DFT-r2SCAN run on CdZnS2 (space group Pmc21), (010) surface plane, top layer S, then Zn finished: outer atoms move out from slab middle (S) = 0.14 Å
r²SCAN with HSE06 band edges run on Sr2Hf3O8 (space group C2/m), strontium vacancy defect finished: emission width at 300 K (electron capture at charge -1) = 0.74 eV
DFT-HSE06 run on macedonite (lead titanate), titanium vacancy defect finished: zero phonon line (electron capture at charge 0) = 2.63 eV, relaxation energy (electron capture at charge 0) = 1.86 eV, mean phonon energy (electron capture at charge 0) = 98 meV, classical barrier to nonradiative capture (electron capture at charge 0) = 0.08 eV
DFT-r2SCAN run on SrSi7P10 (space group P1), self-trapped hole (STH) finished: trapping energy = 0.04 eV, level above valence band = 0.36 eV, distortion energy = 0.32 eV
r²SCAN with HSE06 band edges run on Ba2ScO3F (space group I4mm), antisite oxygen on the fluorine sublattice, in the growth regime where the defect forms most readily (remark: further charges may be stable) finished: formation energy with Fermi level in mid gap = -1.12 eV
r²SCAN+U run on Ba4FeTaO8 (space group Cmmm), (041) surface plane, top layer BaO, then a half layer of Fe and 2 O, from the bulk band edges finished: ionization potential = 3.3 eV
r²SCAN with HSE06 band edges run on YCuTeS (space group P21/c), S vacancy (remark: further charges may be stable) finished: transition level above valence band (+2/0) = 0.55 eV, transition level below conduction band (+2/0) = 0.59 eV
r²SCAN+rVV10 run on Zn0.733Cr0.267Te (space group F-43m), chemically disordered alloy finished: volume = 29 Å³ per atom